TiCoSn (space group Pnma), (010) surface, 8.1 Å film / r2SCAN+rVV10 / electronic density of states near the Fermi level (within about 0.2 eV): 0.952 states/eV per atom